First-principles data

Q: What does r²SCAN+U give for Mg6NiCoO8 (P4/mmm, #123)?
A: The main component Vzz of the EFG tensor at Ni is -1.09 ×10²¹ V/m², the EFG asymmetry parameter η at the Ni site is 0.03, the magnitude of the Ni quadrupole coupling constant is 4.27 MHz, the Ni NQR frequency ν_NQR (highest line) is 2.13 MHz, the main component Vzz of the EFG tensor at Co is 10.8 ×10²¹ V/m² and the EFG asymmetry parameter η at the Co site is 0.10.